gaseous AuI2⁺, triplet, cation of: gold diiodide; ωB97X-D3(BJ) (remark: a ground state's spin is unsure); Hirshfeld charge of the gold atom: 0.26 e; Hirshfeld charge per I atom: 0.37 e; integrated spin density on the Au atom (Hirshfeld partitioning): 0.18; spin population (Hirshfeld) of each iodine atom: 0.91
diamond cubic elemental silicon, Reᵢ defect, charge -1, spin 1, about Td symmetry, nucleus: Si with 4 Si at 2.36 Å, 6.08 Å from the atom with the most spin, mean of 24 alike; PBEsol on HSE06 geometries (remark: sensitive to the k-mesh); Voronoi atomic spin population ρ: 0.007 electrons
amorphous TiO2 with 4.1 OH per nm², reaction [C5H7O2]* + Hf(NMe2)4 → NMe2* + [C5H7O2]Hf(NMe2)3* (Hf(NMe2)4 = tetrakis(dimethylamido)hafnium) at a full inhibitor layer of acetylacetone (enol) (bound by Hacac + OH* → C5H7O2* + H2O; 2.0 per nm²), less one molecule per cell,, 1.46 nm² cell; rev-vdW-DF2//r2SCAN+rVV10 (remark: not checked against measurements; from a constrained structure, not a true saddle; one patch of a glass that a learned potential made); ΔE‡ relative to the separated reactants: -0.02 eV; activation energy from the adsorbed state: 1.46 eV
AlH(CH3)Cl adsorbed on Al-terminated RuAl(100); r2SCAN+rVV10//rev-vdW-DF2 (remark: the same calculation in rev-vdW-DF2 missed its lab check); adsorption energy (negative values indicate binding): -2.49 eV; formation energy relative to Al(s), CH₄(g), HCl(g) and H₂(g): -2.44 eV
wurtzite CdS (P63mc), Ag on Cd's site; DD-RSH-CAM (remark: a charge may not be stable; less sure for a partly filled d or f shell; a lower state may be missing; this method missed its lab check); (+1/0) thermodynamic transition level above the valence band edge: 0.63 eV; (+1/0) thermodynamic transition level below the conduction band edge: 2.18 eV; (0/-1) thermodynamic transition level above the valence band edge: 0.80 eV; (0/-1) thermodynamic transition level below the conduction band edge: 2.01 eV; vs experimental value: CdS (P63mc): defect level above the valence band = 260 meV (for Ag, acceptor)
gaseous SiHFClI, name: chlorofluoroiodosilane; ωB97M-V//ωB97X-D3(BJ); vertical ionization potential: 10.18 eV; AIE: 9.80 eV
a-InGaZnO₄ at a low density of 5.24 g/cm³, Ga atom (neighbours O at 1.84, 1.85, 1.89 and 2.03 Å; nearest metal In at 3.02 Å; 1.76 Å from the defect) at an O vacancy (charge +1; the missing O was bonded to 2 Ga and 1 Zn; nearest metals Ga at 1.8 Å, Ga at 1.8 Å, Zn at 2.2 Å, Ga at 3.2 Å and In at 3.4 Å); r²SCAN (remark: not checked against measurements; a learned potential made the glass; this method's Ga and In couplings were 30 to 70% too small in two measured radicals; the isotropic part lacks core polarization; this form is never the stable one in HSE06); isotropic component of the ⁶⁹Ga hyperfine coupling tensor: 534 MHz; smallest-magnitude principal component of the ⁶⁹Ga HFC tensor: 505 MHz; intermediate-magnitude principal value of the ⁶⁹Ga hyperfine tensor: 508 MHz; ⁶⁹Ga hyperfine coupling Azz (largest-magnitude principal value): 589 MHz
H-passivated Si(110), neutral N atom on Si's site, periodic surface cell, 1.25 nm²; HSE06-D3(BJ)//r2SCAN+rVV10 (remark: r2SCAN+rVV10 missed its lab check; includes a rearrangement of the surface); total-energy difference E_2nd layer − E_6th layer: -0.43 eV; segregation energy from the 6th to the 3rd atomic layer, negative if favorable: 0.02 eV; layer-6-to-layer-4 segregation energy, negative values favour segregation: -0.01 eV
a free-standing (001) film of 6 cation layers cut from polar orthorhombic (Pca21) ZrO2, polar axis c, with 1 × (OH⁻ added on the positive face and H⁺ added on the negative face) per 27 Å² cell; HSE06 on r2SCAN+rVV10 geometries (remark: this method missed its lab check; sensitive to the arrangement of H; the k-mesh can miss a band edge); IP (bulk VBM, P⁺ surface): 7.51 eV; ionization energy from the bulk VBM at the negative polar surface: 7.49 eV
Ru₂Al₃(110) surface (Os₂Al₃ prototype) with one chlorine adatom per simulation cell, surface cell area 155 Å²; LAK + Boltzmann transport (remark: the same calculation in r2SCAN missed its lab check on pure metals); degree of diffuse electron scattering, 1 - p (0 when purely specular): 0.536; excess resistivity × film thickness per surface, thick-film limit, mean over current directions: 27.49 μΩ cm nm; resistivity size-effect coefficient per surface, Δρ × t, thick-film limit, transport along [1-10]: 17.71 μΩ cm nm; resistivity size-effect coefficient per surface, Δρ × t, thick-film limit, transport along [001]: 37.28 μΩ cm nm; defect cross-section for diffuse scattering: 20.0 Å²; Δ(ρt)/nd with nd in nm⁻² (clean surface as reference): 10.27 μΩ cm nm
N at the coincidence interface of Ir(111) with cubic (3C) SiC(111) terminated by Si, areal solute density 1/0.77 nm⁻², commensurate 4:3 surface cells, θ = 30°, ε(SiC) = 1.9%, 1.9%; RPBE (remark: the same calculation in r2SCAN missed its lab check; an idealized interface, with no sites tried inside the SiC; the conductor would break within itself first); change in ideal work of separation per segregant atom, Rice-Wang thermodynamic model, segregant on the Ir fracture surface (negative if embrittling): -1.46 eV
reaction [SnCl₂(OH)₂(H₂O)₂](aq) ⇌ [SnCl₂(OH)₃(H₂O)]⁻(aq) + H⁺(aq); ωB97M-V/SMD//B3LYP-D4 with 12 explicit outer waters (remark: this method missed its lab check; the method's mean absolute error on like measurements is 1.6 log units); acid ionization constant (pK_a) at 25 °C: 2.2; standard reaction free energy ΔG° at 25 °C: 12.5 kJ/mol
clean TiN (100) facet, reaction [C4H9S]* + MoF6 → F* + [C4H9S]MoF5* at a full inhibitor layer of butanethiol (bound by BuSH → C4H9S* + ½ H2; 5.6 per nm²), 1.78 nm² slab cell, gas phase at 10 Pa; transition-state theory on rev-vdW-DF2//r2SCAN+rVV10 (remark: not checked against measurements; from a constrained structure, not a true saddle; in the adsorbed product the ligand only bridges to the surface; its electronic state is in doubt; other bonds change too; the adsorbed precursor is ionized, so this holds only at about one per cell; the reference layer relaxed to a lower form; the top may be a constrained point on the way into the layer; with estimated vibrations); log10 of the site-normalized net reaction rate in s⁻¹ at 250 °C, with competing channels neglected: -12.7; log10 of the site-normalized net reaction rate in s⁻¹ at 400 °C, with competing channels neglected: -10.8; log10 of the site-normalized net reaction rate in s⁻¹ at 550 °C, with competing channels neglected: -11.3
α-cristobalite SiO2(101) with 4.9 Cl per nm², reaction Cl* + aniline → NHPh* + HCl, 1.63 nm² cell, gas at 10 Pa; transition-state theory on rev-vdW-DF2//r2SCAN+rVV10 (remark: this method missed its lab check on sticking probabilities); log10 of the site-normalized net reaction rate in s⁻¹ at 150 °C, with competing channels neglected: -10.7; log10 of the site-normalized net reaction rate in s⁻¹ at 250 °C, with competing channels neglected: -8.9; log10 of the site-normalized net reaction rate in s⁻¹ at 350 °C, with competing channels neglected: -7.7; log10 of the site-normalized net reaction rate in s⁻¹ at 450 °C, with competing channels neglected: -6.8
fluorinated beta-Ga₂O₃(010), 11.6 F/nm², ligand transfer F* + SiCl4 → Cl* + SiFCl3, which hands Cl to a top Ga atom (originally bonded to 3 F and 2 O; already with 2 Cl in place of as many F), 1.37 nm^2 surface supercell; ωB97M-V//r2SCAN+rVV10 (remark: not checked against measurements; other bonds change too; the surface is metastable, as it has a lower form); energy change of reaction, separated reactants to products after desorption: -0.42 eV; final-state energy before desorption, relative to the separated reactants: -0.82 eV; energy change on desorption of the gaseous product: 0.41 eV
Si2N2O (Cmc21), Ga migration by the interstitial mechanism, path: the lowest for long-range travel along one line, charge +1; PBEsol (remark: not checked against measurements); migration energy barrier: 0.57 eV; migration volume ΔVm = ∂Em/∂P: 1.4 Å^3; slope of migration energy vs. tensile biaxial strain in the (001) plane: -27 meV/%; slope of the hopping barrier versus tensile strain for uniaxial loading along [100]: 15 meV/%